At the DFT (r2SCAN) level, the Mo-S pair (Mo on Cu's site and S on Cu's site) in Cu [Fm-3m] (108-site supercell, 3.92 Å apart, on lattice sites 3.57 Å apart, sharing no host neighbours) shows a shortest sulfur-copper distance of 2.40 Å and a displacement of S from the ideal lattice site of 0.29 Å.